First-principles data

one nitrogen atom introduced into the amorphous W4N structure, ground-state site, average across supercells by r2SCAN (remark: a learned potential made the glass) → nitrogen–host closest-approach distance 2.03 Å, nearest-neighbour count of N 5